When CuRuO3F (P-1) is calculated with DFT-r2SCAN, the formation energy from the elements is -1.13 eV per atom.
When TiReSi (P-62m) is calculated with DFT-r2SCAN, the formation energy from the elements is -0.79 eV per atom.
When NiGe (P6_3/mmc) is calculated with DFT-r2SCAN, the formation energy from the elements is -0.24 eV per atom.
We ran DFT-r2SCAN on Sc6P2Te3Se (C2/m) and found that its formation energy from the elements is -1.59 eV per atom.
When Na3MnSc3Se8 (R-3m) is calculated with DFT-r2SCAN, the formation energy from the elements is -1.57 eV per atom.
When Sc3PtSi3 (C2/m) is calculated with DFT-r2SCAN, the formation energy from the elements is -1.03 eV per atom.
We ran r²SCAN+rVV10 on Cs6Br2Cl3F (C2/m) and found that its formation energy from the elements is -2.27 eV per atom.
When Li3CmS3 (R-3) is calculated with DFT-r2SCAN, the formation energy from the elements is -1.77 eV per atom.
When LiFeBr3 (Ama2) is calculated with r²SCAN+U+rVV10, the formation energy from the elements is -1.15 eV per atom.
When SrNiCuGe (R3m) is calculated with DFT-r2SCAN, the formation energy from the elements is -0.35 eV per atom.
We ran DFT-r2SCAN on Rh5Al (Cmmm) and found that its formation energy from the elements is -0.32 eV per atom.
We ran DFT-r2SCAN on LaYO2 (R-3m) and found that its formation energy from the elements is -3.07 eV per atom.
We ran DFT-r2SCAN on NaSF5 (Pnma) and found that its formation energy from the elements is -2.06 eV per atom.
We ran DFT-r2SCAN on Sr3In2Si2 (Immm) and found that its formation energy from the elements is -0.51 eV per atom.
When Cr2NiRh2 (C2/m) is calculated with DFT-r2SCAN, the formation energy from the elements is -0.03 eV per atom.
When Y2Pd4GaSi3 (P-4m2) is calculated with DFT-r2SCAN, the formation energy from the elements is -0.92 eV per atom.